Computed values

crystal	symmetry	functional	remark	result
Nb3TiSi8	Cm	vdW-DF	doubtful: it includes the strain energy of another functional's geometry	enthalpy of mixing ΔH_mix from the Cmcm end members NbSi2 and TiSi2 1.898 meV per atom
SnGe3Si8	P3m1	GFN1-xTB (tight binding)	-	average volume per atom 23.3 Å³ per atom